Compound; Case; Theory; Remark; ΔE_mix vs. isostructural 2D BiSbSeTe2 and 2D BiSbSeS2 [meV atom⁻¹]
Bi3 S4 Sb3 Se3 Te2; freestanding sheet; PET-OMat-S (machine-learned potential); doubtful: the cell and its end members may not have kept one structure; -0.345